Simulation summary

| Formula | System | Method | Shortest adsorbate-to-substrate Al–Cu bond distance [Å] | Shortest adsorbate-to-substrate N–Al bond distance [Å] | d_Al–C of the adsorbed species [Å] | Longest C-C bond length in the adsorbate [Å] | Largest C-N bond length inside the adsorbate [Å] | d_Al–N of the adsorbed species [Å] |
|---|---|---|---|---|---|---|---|---|
| Al(Me-amd)(C2H5)2 adsorbed on Al/Cu-terminated θ-CuAl2(101) | Me-amd: N,N'-dimethylacetamidinate | rev-vdW-DF2 | 2.53 | 1.92 | 2.00 | 1.54 | 1.47 | 1.99 |